First-principles data

MgPtAu [Cm]
functional: DFT (r2SCAN)
average net Bader charge per Mg atom: 1.64 e
average net Bader charge per Pt atom: -1.00 e
average net Bader charge per Au atom: -0.63 e

Ac3NiGa2O9 [P-3m1]
functional: r2SCAN+U
average net Bader charge per Ni atom: 1.42 e
average net Bader charge per Ga atom: 1.99 e
average net Bader charge per Ac atom: 2.29 e
average net Bader charge per O atom: -1.36 e

ordered K0.5Na0.5I [R-3m]
functional: r2SCAN+rVV10
average net Bader charge per K atom: 0.82 e
average net Bader charge per Na atom: 0.87 e
average net Bader charge per I atom: -0.85 e

Nb6W5Fe [Immm]
functional: DFT (r2SCAN)
average net Bader charge per Nb atom: 0.70 e
average net Bader charge per W atom: -0.73 e
average net Bader charge per Fe atom: -0.52 e

Lu4Zr3O12 [P-1]
functional: DFT (r2SCAN)
average net Bader charge per Lu atom: 2.21 e
average net Bader charge per Zr atom: 2.67 e
average net Bader charge per O atom: -1.40 e

TaWAl2 [Pm]
functional: DFT (r2SCAN)
average net Bader charge per Ta atom: 0.00 e
average net Bader charge per W atom: -1.41 e
average net Bader charge per Al atom: 0.71 e

Mg3ZrTi2N6 [C2/m]
functional: DFT (r2SCAN)
average net Bader charge per Mg atom: 1.72 e
average net Bader charge per Zr atom: 2.32 e
average net Bader charge per Ti atom: 2.07 e
average net Bader charge per N atom: -1.94 e

Ba3YIn2O6 [P-3m1]
functional: DFT (r2SCAN)
average net Bader charge per Ba atom: 1.52 e
average net Bader charge per Y atom: 2.18 e
average net Bader charge per In atom: 0.85 e
average net Bader charge per O atom: -1.40 e

PdIrF6 [P-31c]
functional: DFT (r2SCAN)
average net Bader charge per Pd atom: 1.36 e
average net Bader charge per Ir atom: 2.20 e
average net Bader charge per F atom: -0.59 e

LiSb(BO3)2 [P2_1/c]
functional: DFT (r2SCAN)
average net Bader charge per Li atom: 0.92 e
average net Bader charge per Sb atom: 3.18 e
average net Bader charge per B atom: 2.43 e
average net Bader charge per O atom: -1.49 e

CrZrSnO6 [P4_2nm]
functional: r2SCAN+U
average net Bader charge per Cr atom: 2.13 e
average net Bader charge per Zr atom: 2.72 e
average net Bader charge per Sn atom: 2.59 e
average net Bader charge per O atom: -1.24 e

C9H6BrClS [P2_1/c]
functional: r2SCAN+rVV10
average net Bader charge per C atom: -0.04 e
average net Bader charge per H atom: 0.09 e
average net Bader charge per S atom: 0.29 e
average net Bader charge per Br atom: -0.20 e
average net Bader charge per Cl atom: -0.27 e

LaIr4Zn8 [I4/mmm]
functional: DFT (r2SCAN)
average net Bader charge per La atom: 1.58 e
average net Bader charge per Ir atom: -1.01 e
average net Bader charge per Zn atom: 0.31 e

Sc2Pd3Si5 [Ibam]
functional: DFT (r2SCAN)
average net Bader charge per Sc atom: 1.62 e
average net Bader charge per Pd atom: -1.34 e
average net Bader charge per Si atom: 0.16 e

LiAg2LaCl6 [R3]
functional: r2SCAN+rVV10
average net Bader charge per Li atom: 0.92 e
average net Bader charge per Ag atom: 0.61 e
average net Bader charge per La atom: 2.12 e
average net Bader charge per Cl atom: -0.71 e

LaMgGe2 [Pnma]
functional: DFT (r2SCAN)
average net Bader charge per La atom: 1.38 e
average net Bader charge per Mg atom: 1.50 e
average net Bader charge per Ge atom: -1.44 e

Sr2PtGa [R3m]
functional: r2SCAN+rVV10
average net Bader charge per Sr atom: 0.99 e
average net Bader charge per Pt atom: -1.80 e
average net Bader charge per Ga atom: -0.18 e

Ra3ZnNb2O9 [P-3m1]
functional: DFT (r2SCAN)
average net Bader charge per Ra atom: 1.63 e
average net Bader charge per Zn atom: 1.38 e
average net Bader charge per Nb atom: 2.79 e
average net Bader charge per O atom: -1.32 e

CaYMo2O8 [I-4]
functional: r2SCAN+U
average net Bader charge per Ca atom: 1.65 e
average net Bader charge per Y atom: 2.31 e
average net Bader charge per Mo atom: 2.69 e
average net Bader charge per O atom: -1.17 e

Ni12Pt2Si7 [P-6]
functional: DFT (r2SCAN)
average net Bader charge per Ni atom: -0.22 e
average net Bader charge per Pt atom: -0.71 e
average net Bader charge per Si atom: 0.57 e

C9H10CuN6O [P-1]
functional: r2SCAN+rVV10
average net Bader charge per Cu atom: 1.11 e
average net Bader charge per C atom: 0.33 e
average net Bader charge per O atom: -1.20 e
average net Bader charge per N atom: -0.61 e
average net Bader charge per H atom: 0.08 e

La2CoRuSi2 [P-4m2]
functional: DFT (r2SCAN)
average net Bader charge per La atom: 1.21 e
average net Bader charge per Co atom: -0.45 e
average net Bader charge per Ru atom: -1.19 e
average net Bader charge per Si atom: -0.39 e

CaIrZnAl [Cmc2_1]
functional: DFT (r2SCAN)
average net Bader charge per Ca atom: 1.39 e
average net Bader charge per Ir atom: -2.77 e
average net Bader charge per Zn atom: -0.04 e
average net Bader charge per Al atom: 1.42 e

RbPb3Cl7 [C2/m]
functional: r2SCAN+rVV10
average net Bader charge per Rb atom: 0.88 e
average net Bader charge per Pb atom: 1.34 e
average net Bader charge per Cl atom: -0.70 e